Computed values

Task: estimate the r2SCAN+U and HSE06 result for perovskite KVF$_{3}$.
Answer: optical dielectric constant 2.23, ionic permittivity 4.84, refractive index (RI) 1.49, optical birefringence 0.000, reflectivity below the band gap 0.039 and electronic polarizability volume 4.93 Å³ per formula unit

Task: estimate the HSE result for CrF$_{4}$ (C2/c).
Answer: optical dielectric constant 2.69, refractive index (RI) 1.64, optical birefringence 0.045, reflectivity below the band gap 0.059 and electronic polarizability volume 5.03 Å³ per formula unit

Task: estimate the r2SCAN+U and HSE06 result for GaTiF$_{6}$ (P$\bar{1}$).
Answer: optical dielectric constant 2.23, ionic permittivity 4.25, refractive index (RI) 1.49, optical birefringence 0.016, reflectivity below the band gap 0.039 and electronic polarizability volume 6.97 Å³ per formula unit

Task: estimate the HSE result for CaRuO$_{4}$ (P$\bar{1}$).
Answer: optical dielectric constant 4.40, refractive index (RI) 2.10, optical birefringence 0.223, reflectivity below the band gap 0.126 and electronic polarizability volume 9.72 Å³ per formula unit